{"formula": "CaNb3O6", "sg": "Immm", "xc": "r2SCAN", "net magnetization [Bohr magnetons per atom]": 0.0}
{"formula": "KRhTeO6", "sg": "P312", "xc": "r2SCAN", "net magnetization [Bohr magnetons per atom]": 0.0}
{"formula": "Y2AgC", "sg": "P21/m", "xc": "r2SCAN", "net magnetization [Bohr magnetons per atom]": 0.2}
{"formula": "monoclinic rubidium lanthanum plutonium telluride Rb₃La₂PuTe₆", "sg": "C2/m", "xc": "r2SCAN+rVV10", "net magnetization [Bohr magnetons per atom]": 0.4}
{"formula": "tetragonal Sc-Co-Pt-In compound Sc₅Co₂PtIn₂", "sg": "P4/mbm", "xc": "r2SCAN", "net magnetization [Bohr magnetons per atom]": 0.1}
{"formula": "CrPt2Sn4", "sg": "R-3m", "xc": "r2SCAN", "net magnetization [Bohr magnetons per atom]": 0.5}
{"formula": "orthorhombic barium actinium manganese sulfide BaAcMnS₄", "sg": "Cmcm", "xc": "r2SCAN", "net magnetization [Bohr magnetons per atom]": 0.6}
{"formula": "rhombohedral sodium palladium bromide Na₃PdBr₆", "sg": "R3̄", "xc": "r2SCAN+rVV10", "net magnetization [Bohr magnetons per atom]": 0.1}
{"formula": "orthorhombic rubidium gadolinium nickel oxide RbGdNiO₃", "sg": "Cmcm", "xc": "r2SCAN+U", "net magnetization [Bohr magnetons per atom]": 0.0}
{"formula": "trigonal lithium zinc fluoride Li₄Zn₂F₉", "sg": "P3̄c1", "xc": "r2SCAN", "net magnetization [Bohr magnetons per atom]": 0.1}
{"formula": "Na2BaPu2O7", "sg": "I4/mmm", "xc": "r2SCAN", "net magnetization [Bohr magnetons per atom]": 0.0}
{"formula": "MnFe2Ga3", "sg": "Cmmm", "xc": "r2SCAN", "net magnetization [Bohr magnetons per atom]": 0.0}
{"formula": "monoclinic thallium cerium tin telluride Tl₂CeSnTe₄", "sg": "P2/m", "xc": "r2SCAN+rVV10", "net magnetization [Bohr magnetons per atom]": 0.0}
{"formula": "CaCo4Sn4Ge2", "sg": "I-42m", "xc": "r2SCAN", "net magnetization [Bohr magnetons per atom]": 0.0}
{"formula": "tetragonal Nb-V-Fe compound NbV₂Fe₃", "sg": "P4/mmm", "xc": "r2SCAN", "net magnetization [Bohr magnetons per atom]": 0.5}
{"formula": "trigonal magnesium iridium fluoride MgIrF₆", "sg": "P312", "xc": "r2SCAN", "net magnetization [Bohr magnetons per atom]": 0.0}
{"formula": "rhombohedral Mn-Pd-Pt compound MnPd₃Pt₃", "sg": "R3̄", "xc": "r2SCAN", "net magnetization [Bohr magnetons per atom]": 0.0}
{"formula": "rhombohedral rubidium europium iodide Rb₄EuI₆", "sg": "R3̄c", "xc": "r2SCAN+rVV10", "net magnetization [Bohr magnetons per atom]": 0.6}
{"formula": "LiNb2Cl6", "sg": "C2/m", "xc": "r2SCAN+rVV10", "net magnetization [Bohr magnetons per atom]": 0.0}
{"formula": "orthorhombic Sc-Ni-Pt compound Sc₂Ni₃Pt₃", "sg": "Pmmm", "xc": "r2SCAN", "net magnetization [Bohr magnetons per atom]": 0.2}
{"formula": "orthorhombic manganese indium chromium oxide MnInCrO₄", "sg": "Imma", "xc": "r2SCAN+U", "net magnetization [Bohr magnetons per atom]": 0.0}
{"formula": "orthorhombic Br₂Cl₂CuK₂", "sg": "Cmmm", "xc": "r2SCAN+rVV10", "net magnetization [Bohr magnetons per atom]": 0.0}
{"formula": "rhombohedral manganese scandium hafnium sulfide MnSc₂HfS₆", "sg": "R3", "xc": "r2SCAN", "net magnetization [Bohr magnetons per atom]": 0.0}
{"formula": "monoclinic barium copper ruthenium oxide Ba₃CuRu₂O₉", "sg": "C2/m", "xc": "r2SCAN+U", "net magnetization [Bohr magnetons per atom]": 0.0}
{"formula": "monoclinic radium manganese chloride RaMnCl₅", "sg": "Cc", "xc": "r2SCAN+U+rVV10", "net magnetization [Bohr magnetons per atom]": 0.0}
{"formula": "Fe6AlSi5", "sg": "Immm", "xc": "r2SCAN", "net magnetization [Bohr magnetons per atom]": 0.0}
{"formula": "orthorhombic F₆Re", "xc": "r2SCAN+rVV10", "net magnetization [Bohr magnetons per atom]": 0.1}
{"formula": "trigonal silver nickel ruthenium fluoride AgNiRuF₆", "sg": "P3̄1c", "xc": "r2SCAN+U", "net magnetization [Bohr magnetons per atom]": 0.3}
{"formula": "monoclinic Ba-Sr-Ag compound Ba₂Sr₃Ag₂", "sg": "C2/m", "xc": "r2SCAN", "net magnetization [Bohr magnetons per atom]": 0.1}
{"formula": "rhombohedral Y-Co-Ir-Ga compound YCoIr₂Ga₄", "sg": "R3̄m", "xc": "r2SCAN", "net magnetization [Bohr magnetons per atom]": 0.0}
{"formula": "Fe3Pt4Ga", "sg": "Pmmm", "xc": "r2SCAN", "net magnetization [Bohr magnetons per atom]": 1.3}
{"formula": "tetragonal rhodium vanadium silicide Rh₂VSi", "sg": "I4/mmm", "xc": "r2SCAN", "net magnetization [Bohr magnetons per atom]": 0.0}